S2 Se2 V1 W1 (P-6m2)
functional: vdW-DF
density of states within about 0.2 eV of the Fermi level: 0.364 states/eV per atom
spin polarisation near the Fermi level: -47.30 %
largest spin moment on one atom: 0.691 μB

Bi1 Cl4 Li1, isolated sheet
functional: DFT (r2SCAN)
hole mass (harmonic mean over directions): 1.139 m_e

tritin tetranitride (P31c)
functional: DFT (r2SCAN)
shear modulus (Hill average): 48.31 GPa
Young's modulus (Hill average): 128.5 GPa
elastic constant C11: 193.5 GPa
elastic constant C12: 96.22 GPa
elastic constant C13: 89.18 GPa
measured: Sn3N4 (γ, spinel, Fd-3m): shear modulus 64 GPa (nanoindentation)

Fe1 O3 P1 (R3m)
functional: LAK
calculated band gap: 1.52 eV

Mo6PbS8 Chevrel phase
functional: MS2
remark: doubtful: the average over energy may be far from the value at the Fermi level itself, and can even change the other way
density of states within about 0.4 eV of the Fermi level: 0.498 states/eV per atom

MgLa2GeO6 (P4/mmm)
functional: DFT (PBEsol)
energy of formation: -2.88 eV/atom

La1 Li4 Rb1 (P6/mmm), uniaxial strain ∥ [0001]: -2%
functional: r²SCAN+rVV10
calculated band gap: 0.00 eV

SnHgSe2 (P-6m2)
functional: PET-OMat-S (machine-learned potential)
remark: doubtful: it includes the strain energy of another functional's geometry
energy of formation: -0.12 eV/atom

Ba2 Hf1 O6 Pb1 (P4/mmm)
functional: TPSS
mean electron mass: 0.20 m_e

chalcopyrite silver aluminum ditelluride, +1.5% isotropic strain within the (001) plane
functional: DFT (PBE)
lowest optical phonon at the zone centre (negative if imaginary): 31.19 cm⁻¹

ordered Mg0.5Cd0.5Al0.5Ga1.5S4 (R3m)
functional: HSE06@PBE
calculated band gap: 2.36 eV

Al1 Eu1 Ge2 Pt1 (Imm2)
functional: optB86b-vdW+U
density of states at the Fermi level: 0.332 states/eV per atom
spin polarisation near the Fermi level: 1.36 %
largest spin moment on one atom: 6.708 μB

Cs2TlFeF6 (Fm-3m)
functional: PBE+U
net moment: 0.00 μB/atom

SnGeHf2O6, sheet
functional: PBE0@PBE
remark: doubtful
ionization energy: 6.99 eV

ordered Ta0.2Nb0.8 (Fmmm)
functional: vdW-DF-cx
density of states within about 0.2 eV of the Fermi level: 1.488 states/eV per atom

Ge1 Pd1 Pt1 (Amm2), strained +5.4% in shear between [010] and [001]
functional: LAK
density of states within about 0.2 eV of the Fermi level: 0.209 states/eV per atom